Calculated properties

Within r2SCAN+rVV10, Cs2PbTe3 (Pnma) is found to have a formation energy of -0.8 eV/atom.

LaTe3 (Cmcm, orthorhombic) was studied in optB86b-vdW, where its formation energy equals -1.1 eV/atom.

Within HSEsol, Al32Sb16P15N (I-4) is found to have a formation energy of -0.5 eV/atom.

Within r2SCAN+rVV10, InAsSe (Pnma, orthorhombic) is found to have a formation energy of -0.4 eV/atom.

NaAcAu2 (Fm-3m, cubic) was studied in DFT (r2SCAN), where its formation energy equals -0.7 eV/atom.

Within r2SCAN+rVV10, Zn2BeO3 (Cmc21, orthorhombic) is found to have a formation energy of -2.1 eV/atom.

Within hybrid DFT (HSE06), Fe8Ga7BTe8O48 (P3) is found to have a formation energy of -1.4 eV/atom.

Mo6Fe7 mu phase was studied in DFT (r2SCAN), where its formation energy equals 0.1 eV/atom.

Within DFT (r2SCAN), Nb36IrSi23 (Pmm2, orthorhombic) is found to have a formation energy of -0.7 eV/atom.

Within r2SCAN+rVV10, KMgSbTe3 (P21/m, monoclinic) is found to have a formation energy of -0.7 eV/atom.

ordered Sc2Te2.5S0.5 (C2/m, monoclinic) was studied in r2SCAN+rVV10, where its formation energy equals -1.5 eV/atom.

SrGaTaO5 (C2/c) was studied in DFT (r2SCAN), where its formation energy equals -2.9 eV/atom.

Within DFT (r2SCAN), CaMg2As2 (P-3m1) is found to have a formation energy of -1.1 eV/atom.

Ba2Ag2HfSe5 (C2/m, monoclinic) was studied in hybrid DFT (HSE06), where its formation energy equals -1.4 eV/atom.

Na3VSe4 (I-43m) was studied in DFT (r2SCAN), where its formation energy equals -1.1 eV/atom.

Within r2SCAN+rVV10, AgGe2Sb3 (Cc, monoclinic) is found to have a formation energy of 0.1 eV/atom.